Simulation summary

Sr2MgWO6 in Fm-3m
functional: PBE
formation energy from the elements: -2.74 eV per atom

Sn6S5Se in P2/m
functional: r2SCAN
mean Sn-site bond distance (CN = 6): 2.923 Å

α-cristobalite-like CO2 in P4_12_12
functional: HSE06@PBE
computed electronic band gap: 9.03 eV

CrTaO4 in Cmmm, under biaxial strain of -1% in the (001) plane
functional: MACE-MPA-0 (machine-learned potential)
lowest Γ-point phonon frequency excluding acoustic modes (imaginary reported as negative): 66.17 cm^-1

LiCu2 in I4/mmm
functional: vdW-DF-C09
formation energy from the elements: 0.07 eV per atom

rocksalt ZrC in Fm-3m, +1.5% strain applied along the [001] axis
functional: PBE
remark: without LO-TO splitting
highest-frequency Γ mode without LO–TO splitting: 426 cm^-1
experiment: unstrained ZrC (Fm-3m): zone-centre TO phonon 13 THz, or 434 cm⁻¹ (zone-centre optical mode, TO and LO not distinguished)

B2 MnAu in Pm-3m
functional: PBE
V/N: 16.4 Å^3/atom

Sr2HfNbO6 in P4/mmm
functional: vdW-DF-cx
computed electronic band gap: 0.00 eV